First-principles data

crystal, system, theory, remark, result
A-type La2O3, "vacancy–Y complex (V_O–Y_La), in its lowest form at each charge", hybrid DFT (HSE06), not checked against measurements, "ΔV_rel (q = +1, EF = EV) -1.9 Å³; V_rel (q = +1, EF = CBM) -1.1 Å³"
one S atom on free-standing monolayer h-BN with a four-atom hole (one N and its three neighbours) whose 6 rim atoms are replaced by O, -, rev-vdW-DF2 on r²SCAN+rVV10 geometries, "r2SCAN+rVV10 missed the one such barrier measured; a lower path may be missing; partly strain, at r2SCAN+rVV10's lattice constant", "TS energy for crossing the sheet (free-atom reference) 0.67 eV; energy at the highest point of the path through the sheet, relative to an adatom on the pristine sheet 1.64 eV"
Al-substituting Co at the [001] symmetric tilt Σ5 (310) grain boundary in CsCl-type IrAl, "substituting on the most open Al site, one solute atom per 0.85 nm²", DFT (r2SCAN), not checked against measurements, "solute segregation energy, referenced to a substitutional site in bulk IrAl (negative values favour segregation) 0.22 eV"
the product complex of the gas-phase silylation Sc(Me-amd)Cp2 + SiH4 → Sc(SiH3)Cp2 + HMe-amd, "singlet; HMe-amd: N,N'-dimethylacetamidine, Me-amd: N,N'-dimethylacetamidinate", ωB97X-D3(BJ), -, H-N bond distance (bond that forms during the reaction) 1.02 Å; bond order (Mayer) of the H–N bond formed on going from reactants to products 0.91